Simulation summary

bare Cu(111) versus β-Si3N4(0001) with 6.0 OH and 6.0 NH per nm², initial uptake of (cyclopentadienyl)trimethoxohafnium with no inhibitor, precursor at 10 Pa by transition-state theory on rev-vdW-DF2//r2SCAN+rVV10 (no better than guessing on published processes) (remark: this method missed its lab check on sticking probabilities; first steps on ideal surfaces, not a film's selectivity; the limits are for a further step that takes 1 s or no time; the slab has a lower form; this approach missed its lab check on selectivity) -> lower limit of lg of the ratio of uptake rates, Cu(111) over hydroxylated Si$_{3}$N$_{4}$, at 350 °C -5.5